First-principles data

trigonal PbHf₂Sr₃O₉ (P-3m1) by DFT (PBEsol) (remark: doubtful) → hole mass (harmonic mean over directions) 1.192 m_e
rhombohedral ordered Hf₀.₂Zr₀.₈O₂ (R-3m), P = 20 GPa by r²SCAN+D3(BJ)-ATM → hole mass (harmonic mean over directions) 0.709 m_e
trigonal PdCs₂C₂ (P-3m1) by rSCAN (remark: doubtful) → hole mass (harmonic mean over directions) 0.617 m_e
orthorhombic ordered Sn₀.₅Si₀.₅O₂ (Cmmm), biaxially strained by +1% in the (010) plane by r²SCAN+rVV10 → hole mass (harmonic mean over directions) 1.352 m_e, energy relative to the unstrained cell 4.520 meV/atom, mean in-plane stress, positive in tension 7.608 GPa
rhombohedral double perovskite TaBiBa₂O₆, biaxially strained by -1.6% in the (0001) plane by DFT (PBEsol) → hole mass (harmonic mean over directions) 0.399 m_e, mean in-plane stress, positive in tension -3.636 GPa
perovskite caesium cadmium fluoride, biaxially strained by +2% in the (111) plane by DFT-LDA (remark: doubtful) → hole mass (harmonic mean over directions) 1.015 m_e
monoclinic ZnSnS₂ (Cm) by r²SCAN+rVV10 → hole mass (harmonic mean over directions) 0.342 m_e
Rb3Bi (Fm-3m), at 2 GPa by DFT (PBEsol) → hole mass (harmonic mean over directions) 0.687 m_e
orthorhombic CuBF₄ (cuprous tetrafluoroborate) (Cmcm) by LAK (remark: doubtful) → hole mass (harmonic mean over directions) 8.066 m_e
orthorhombic SnSi₂O₆ (C222) by DFT (PBE) (remark: doubtful) → hole mass (harmonic mean over directions) 2.012 m_e
orthorhombic Sn₂PbSrO₆ (Amm2), +1.5% axial strain in the [010] direction by DFT (PBE) (remark: doubtful) → hole mass (harmonic mean over directions) 1.341 m_e
H-lanthanum orthoborate (P2₁/m), -2% axial strain in the [001] direction by DFT (PBE) → hole mass (harmonic mean over directions) 1.425 m_e, energy relative to the unstrained cell 1.375 meV/atom, uniaxial stress, positive in tension -1.469 GPa
hexagonal InGaO3 (P63/mmc), +2% biaxial strain in the (0001) plane by DFT-LDA → hole mass (harmonic mean over directions) 1.506 m_e
Ca4HfN4 (P-1), +2% biaxial strain in the (100) plane by DFT (PBEsol) → hole mass (harmonic mean over directions) 2.392 m_e, energy relative to the unstrained cell 6.564 meV/atom, mean in-plane stress, positive in tension 3.253 GPa
rhombohedral Al₄In₃P₃As₄ (R3m), P = 1.5 GPa by PBE+D3(BJ) → hole mass (harmonic mean over directions) 0.272 m_e
gamma-Si3N4 (Fd-3m), +0.8% biaxial strain in the (110) plane by r²SCAN+D3(BJ) (remark: doubtful) → hole mass (harmonic mean over directions) 0.748 m_e
rhombohedral AsAlO₃ (R3m) by PW91 → hole mass (harmonic mean over directions) 1.443 m_e
tetragonal YTaO₄ (yttrium orthotantalate) (P-4m2) by vdW-DF → hole mass (harmonic mean over directions) 1.534 m_e
tetragonal Ti₂ZrPb₃O₉ (P4/mmm) by r2SCAN meta-GGA → hole mass (harmonic mean over directions) 0.453 m_e
Pb2ZrHfO6 (P4/mmm) by DFT (PBE) (remark: doubtful) → hole mass (harmonic mean over directions) 0.436 m_e
LiCuIBr (R3m) by DFT (PBE) (remark: doubtful) → hole mass (harmonic mean over directions) 0.906 m_e
tetragonal HfGeO₄ (hafnium germanate) (P-4m2), P = 16 GPa by r2SCAN meta-GGA (remark: doubtful) → hole mass (harmonic mean over directions) 1.504 m_e
orthorhombic GeSiO₃ (Amm2) by r2SCAN meta-GGA (remark: doubtful) → hole mass (harmonic mean over directions) 1.367 m_e
Cd5Mg3S7Se (R3m) by LAK → hole mass (harmonic mean over directions) 0.629 m_e